Simulation summary

Au4SnSiBi4 in Pm, +1.5% biaxial strain in the (001) plane, other dimensions held by HSE06 => calculated energy gap 0.00 eV
CsTlCu2Br2Cl2 in C2 by HSEsol+SOC => calculated energy gap 3.54 eV